Ag2PbGeSe4 (No. 40) was studied in r²SCAN, where its density ρ equals 6.547 g/cm3, its nearest-neighbor distance averaged over all atoms equals 2.502 Å, its length of lattice vector a equals 10.55 Å, its lattice parameter b equals 10.82 Å, its lattice parameter c equals 7.207 Å and its first-shell ⟨d⟩ at the Se site equals 2.546 Å.
SnSiO4 (No. 88) was studied in revTPSS, where its CBM effective mass equals 0.26 mₑ.
Within PBE+D3(BJ), Sb8Te3Se9 (No. 6) (+1% uniaxial strain parallel to [010]) is found to have a calculated direct band gap of 0.548 eV.
Within RPBE+D3, Ga2S2Se (P-3m1) (at 4 GPa) is found to have a density of states N(E) averaged over approximately EF ± 0.2 eV of 0.412 states/eV per atom.
Within Stillinger-Weber (force field), Zn2SSe (No. 156) (+3% (0001) biaxial strain, out-of-plane dimension fixed) is found to have a ΔE vs. the undeformed cell of 20.73 meV atom⁻¹ and a mean in-plane stress σ∥ (positive = tensile) of 4.922 GPa.
LaScS3 (No. 62) (under biaxial strain of -0.75% in the (010) plane) was studied in PET-MAD-S 1.6 (machine-learned potential), where its mean atomic volume equals 23 Å³ per atom.
Bi2O2Se (I4/mmm) was studied in PBE+D3(BJ) (remark: without LO-TO splitting), where its top zone-centre optical mode equals 442 cm⁻¹.
La3YFe4O12 (No. 229) was studied in GGA-PBEsol, where its density of states N(E) averaged over approximately EF ± 0.4 eV equals 0.464 states/eV per atom, its spin polarisation near the Fermi level equals -61.69 % and its max. atomic spin moment ms equals 2.417 μB.
MoAg (No. 65) (-1.2% uniaxial strain parallel to [100]) was studied in GGA-PBEsol, where its density of states N(E) averaged over approximately EF ± 0.2 eV equals 0.649 states/eV per atom, its average Fermi velocity equals 5.898 10⁵ m/s, its ΔE vs. the undeformed cell equals 0.118 meV atom⁻¹ and its uniaxial stress σ (positive in tension) equals -0.364 GPa.
Within r²SCAN, Hf2MoTiO8 (No. 115) (remark: doubtful: it includes the strain energy of another functional's geometry) is found to have a formation energy per atom of -3.2 eV/atom.
Ga3InO6 (Cm) (at 2.5 GPa) was studied in GFN1-xTB (tight binding), where its mean atomic volume equals 12 Å³ per atom.
WMo3Te8 (Pmm2) (-0.5% uniaxial strain along [100]) was studied in rev-vdW-DF2, where its length of lattice vector a equals 3.517 Å, its lattice parameter b equals 14.09 Å, its lattice parameter c equals 6.130 Å, its density ρ equals 8.161 g/cm3, its nearest-neighbor distance averaged over all atoms equals 2.730 Å and its shortest Te–neighbor distance in the first coordination shell equals 2.729 Å.
Within GGA-PBE, chalcopyrite CGSe (under biaxial strain of +3% in the (001) plane) is found to have a length of lattice vector a of 5.858 Å, a lattice parameter c of 10.89 Å, a density ρ of 5.174 g/cm3, a nearest-neighbor distance averaged over all atoms of 2.472 Å, a shortest Ga–neighbor distance in the first coordination shell of 2.493 Å and a d_max from Ga to its first coordination shell of 2.493 Å. When unstrained CuGaSe2 (I-42d) is measured, a = 5.614 Å. When unstrained CuGaSe2 (chalcopyrite, I-42d) is measured, the density is 5.56 g/cm³.
Within GGA-PBEsol, germanium(II) sulfide (No. 160) (-1% uniaxial strain parallel to [0001]) is found to have a length of lattice vector a of 3.769 Å, a lattice parameter c of 9.377 Å, a density ρ of 4.522 g/cm3, a nearest-neighbor distance averaged over all atoms of 2.565 Å, a shortest Ge–neighbor distance in the first coordination shell of 2.565 Å and a ⟨ε⊥⟩ of 0.221 %. When unstrained GeS (amorphous) is measured, the density is 3.31 g/cm³ (freshly precipitated powder).
Hf2N2O (No. 11) was studied in SCAN (remark: doubtful: it includes the strain energy of another functional's geometry), where its formation energy per atom equals -2.5 eV/atom.
HfZrN2 (No. 123) was studied in GGA-PBE, where its B0 equals 260 GPa.